Na4ZrTi4O12 in P-3, #147 by r²SCAN → calculated density 3.87 g/cm³, signed distance to the hull of all other phases (positive above) 14 meV atom⁻¹, energy of cohesion 6.01 eV/atom
Zn6Ge3Se5S7 in Cm, #8, gap: HSE06, wavelength: 589, thickness: 500 by r²SCAN with spin-orbit coupling, by independent particles and with the shift to HSE06's gap, at long wavelengths → static refractive index (independent-particle approximation with spin-orbit coupling) 2.43, static-limit birefringence Δn(0) at the independent-particle level (SOC included) 0.042
CaSnS2 in R-3m, #166 by r²SCAN+rVV10 → magnetic moment 0.0 Bohr magnetons per atom
KSeCN in R3m, #160 by r²SCAN → high-frequency relative permittivity 2.79